{"compound": "alpha-tantalum hemicarbide", "system": "face: (0 0 1), rich: C", "method": "PBEsol", "E_surf of the energetically preferred (001) termination in the C-rich limit [J/m2]": 3.12, "WF of the (001) termination with the lowest surface energy at the C-rich chemical potential limit [eV]": 4.89}